First-principles data

formula, system, functional, remark, Bader charge on the reacting Cu atom in the transition state [e], Bader charge on the reacting Mo atom in the transition state [e]
Cu(100) with a c(2×2) Cl overlayer at half-monolayer coverage in fourfold hollows, "reaction MoO2Cl2 → MoO2Cl2 (which only trades Cl with the surface, and is left with no bond to it), 1.01 nm² cell", r²SCAN+rVV10, the saddle may be that of another motion, 0.25, 2.45